{"formula": "ZrHfSi", "sg": "Ima2, #46", "xc": "DFT (PBEsol)", "density of states N(E) averaged over approximately E_F ± 0.2 eV [states/eV per atom]": 0.452, "arithmetic mean of the Voigt and Reuss shear moduli [GPa]": 98.09, "polycrystalline Young's modulus (Hill) [GPa]": 239.1, "Poisson's ratio (Voigt–Reuss–Hill average)": 0.219, "speed of sound (longitudinal, polycrystalline) [km s⁻¹]": 5.534, "v_t (polycrystal) [km s⁻¹]": 3.320}
{"formula": "HgAu₂GeTe₄", "sg": "I4̄2m, #121", "xc": "DFT (r2SCAN)", "density of states N(E) averaged over approximately E_F ± 0.2 eV [states/eV per atom]": 0.110}
{"formula": "Mo₃Ta₅", "sg": "P4/mmm, #123", "xc": "DFT (PBEsol)", "density of states N(E) averaged over approximately E_F ± 0.2 eV [states/eV per atom]": 0.871, "arithmetic mean of the Voigt and Reuss shear moduli [GPa]": 65.58, "polycrystalline Young's modulus (Hill) [GPa]": 180.0, "elastic stiffness constant C11 [GPa]": 376.4, "elastic stiffness constant C12 [GPa]": 166.1, "elastic stiffness constant C13 [GPa]": 166.7}
{"formula": "Ta₂TiN", "sg": "P4/nmm, #129", "xc": "DFT (LDA)", "density of states N(E) averaged over approximately E_F ± 0.2 eV [states/eV per atom]": 0.602}
{"formula": "Y2AlSi2", "sg": "Immm", "case": "+0.5% biaxial strain in the (001) plane", "xc": "HISS", "density of states N(E) averaged over approximately E_F ± 0.2 eV [states/eV per atom]": 0.350, "strain energy [meV/atom]": 0.611, "average of the two in-plane principal stresses (tension taken as positive) [GPa]": 0.918}
{"formula": "ZnPd₆Y", "sg": "P4/mmm, #123", "xc": "r2SCAN+rVV10", "density of states N(E) averaged over approximately E_F ± 0.2 eV [states/eV per atom]": 0.894}
{"formula": "L10 VIr", "sg": "P4/mmm", "xc": "hybrid DFT (HSE06)", "density of states N(E) averaged over approximately E_F ± 0.2 eV [states/eV per atom]": 0.771, "⟨v_F⟩ [10⁵ m/s]": 5.798}
{"formula": "WMo₃N₂", "sg": "Pmm2, #25", "case": "uniaxial [001] strain of +2%, laterally clamped", "xc": "hybrid DFT (HSE06)", "density of states N(E) averaged over approximately E_F ± 0.2 eV [states/eV per atom]": 0.290, "strain energy [meV/atom]": 8.970, "uniaxial tensile stress (negative in compression) [GPa]": 11.67}
{"formula": "Mo2GaC MAX phase", "sg": "P63/mmc", "case": "+1% uniaxial strain along [1-100]", "xc": "LAK", "density of states N(E) averaged over approximately E_F ± 0.2 eV [states/eV per atom]": 0.519}
{"formula": "Nb2AuC", "sg": "P63/mmc", "xc": "TPSS", "density of states N(E) averaged over approximately E_F ± 0.2 eV [states/eV per atom]": 0.534}
{"formula": "AlB2", "sg": "P6/mmm", "case": "-0.5% uniaxial strain along [0001]", "xc": "DFT (PBEsol)", "density of states N(E) averaged over approximately E_F ± 0.2 eV [states/eV per atom]": 0.122, "strain energy [meV/atom]": 0.336, "uniaxial tensile stress (negative in compression) [GPa]": -2.395}
{"formula": "Au3InSnBi", "sg": "R3", "case": "+1.8% shear strain between [11-20] and [1-100]", "xc": "optB88-vdW", "density of states N(E) averaged over approximately E_F ± 0.2 eV [states/eV per atom]": 0.412}
{"formula": "MnNbTe₄", "sg": "P2/m, #10", "case": "with the lattice vectors of IrMnTe₄", "xc": "r2SCAN+rVV10", "density of states N(E) averaged over approximately E_F ± 0.2 eV [states/eV per atom]": 0.389, "spin polarization near the Fermi level [%]": 65.68, "maximum local spin moment [μ_B]": 3.832}
{"formula": "PbSi4C", "sg": "Imm2", "xc": "mBEEF", "density of states N(E) averaged over approximately E_F ± 0.2 eV [states/eV per atom]": 0.241}
{"formula": "GaFe", "sg": "P6/mmm, #191", "xc": "HISS", "density of states N(E) averaged over approximately E_F ± 0.2 eV [states/eV per atom]": 0.242, "spin polarization near the Fermi level [%]": -25.49, "maximum local spin moment [μ_B]": 2.838}
{"formula": "Pd₂HfSi", "sg": "P6₃/mmc, #194", "xc": "LAK", "density of states N(E) averaged over approximately E_F ± 0.2 eV [states/eV per atom]": 0.637}